ZrP2S6 (space group Fdd2), -2.4% biaxial strain in the (100) plane
functional: HSE06@PBE
computed band gap: 3.23 eV